Computed values

| Crystal | System | Functional | Remark | Result |
|---|---|---|---|---|
| Ti replacing Si at the coincidence-lattice interface between Si-terminated CoSi2(111) and β-Si3N4(0001) | area per solute 0.49 nm², supercell with 4:1 surface cells, rotation angle 0°, in-plane strains in Si3N4 of -1.2% and -1.2% | DFT (r2SCAN) | not checked against measurements; an idealized interface, with no sites tried inside the Si3N4; the fracture surfaces are metastable; includes a transfer of charge that parted faces wouldn't have | solute energy on the Si3N4 fracture surface minus that on a substitutional site in bulk CoSi2 0.06 eV |
| C_Si at the CoSi2(111)/Ti(0001) coincidence interface (Si-terminated CoSi2) | solute coverage 1 atom per 0.86 nm², 7:12 coincidence cell, 10.9° rotation, Ti strained -2.2% and -2.2% | DFT (r2SCAN) | not checked against measurements; an idealized interface, with no sites tried inside the Ti; the partner has distorted; the fracture surfaces are metastable; the host has moments that may be an artifact; the interface was relaxed in a higher electronic state; a lower, rearranged form isn't counted; the conductor would break within itself first | free-surface segregation energy from a substitutional site in bulk CoSi2 (negative if bound) (solute on the Ti fracture surface) -2.37 eV |
| Co_Si at the CoSi2(111)/Ru(0001) coincidence interface (Si-terminated CoSi2) | 1 antisite per 0.86 nm², 7:13 surface-cell coincidence, twist 5.2°, Ru strain 2% and 2% | DFT (r2SCAN) | not checked against measurements; an idealized interface, with no sites tried inside the Ru; the conductor would break within itself first | free-surface segregation energy of an antisite atom in CoSi2, segregated to the CoSi2 fracture surface (negative if bound) -0.94 eV |
| Cl substituting for Si at the coincidence interface of Si-terminated CoSi2(111) with N-terminated wurtzite AlN(000-1) | one solute atom per 1.10 nm², matched at 9:13 surface cells, rotated by 13.9°, AlN strained by 0.7% and 0.7% | DFT (r2SCAN) | not checked against measurements; an idealized interface, with no sites tried inside the AlN; may not be fully relaxed; the conductor would break within itself first | free-surface segregation energy (substitutional, bulk CoSi2 reference, solute on the CoSi2 fracture face, negative = binding) -3.66 eV |
| S substituting for Co at the coincidence interface of Si-terminated CoSi2(111) with N-terminated WC-type TaN(0001) | area per solute 0.86 nm², supercell with 7:12 surface cells, rotation angle 10.9°, in-plane strains in TaN of -2.2% and -2.2% | DFT (r2SCAN) | not checked against measurements; an idealized interface, with no sites tried inside the TaN; a lower structure may exist; the clean interface may be only metastable; the conductor would break within itself first; the fracture surfaces are metastable | free-surface segregation energy (substitutional, bulk CoSi2 reference, solute on the CoSi2 fracture face, negative = binding) -2.33 eV |
| Cl substituting for Co at the coincidence interface of Si-terminated CoSi2(111) with bcc Ta(110) | one solute atom per 1.22 nm², matched at 5:8 surface cells, rotated by 24.7°, Ta strained by 0.5% and -1.5% | DFT (r2SCAN) | not checked against measurements; an idealized interface, with no sites tried inside the Ta; the conductor would break within itself first | free-surface segregation energy (substitutional, bulk CoSi2 reference, solute on the CoSi2 fracture face, negative = binding) -3.99 eV |